Simulation summary

Task: estimate the r2SCAN+rVV10 result for monoclinic SrBe(PO4)F in P2_1/c, No. 14.
Answer: volume 11.9 Å³/atom